DFT results

PBEsol gives Pb4HfSnSb2O13 in Cm, no. 8 an alloy formation enthalpy from the Imm2 parent compounds Pb4Hf2Sb2O13 and Pb4Sn2Sb2O13 of 0.569 meV per atom.